DFT results

| formula | space group | functional | valence spin splitting [meV] |
|---|---|---|---|
| W2MoTe4Se2 | P3m1 | r2SCAN + spin-orbit coupling | 490 |